Simulation summary

- hydroxylated hexagonal La2O3(0001), with 10.0 OH per nm², reaction O-H* + La(iPrCp)3 → O-La(iPrCp)2* + iPrCpH (first ligand exchange), 1.20 nm² cell: r²SCAN+rVV10 (remark: crowded by its periodic images) transition-state interatomic distance of the H–C bond made in the reaction 1.31 Å, transition-state interatomic distance of the La–O bond made in the reaction 2.45 Å, d(O–H) at the TS (bond cleaved) 1.37 Å, length of the shortest of 5 scissile La–C bonds in the TS geometry 3.59 Å, length of the longest of 5 scissile La–C bonds in the TS geometry 5.78 Å, lower bound on ν‡ (imaginary mode, absolute value) 878 1/cm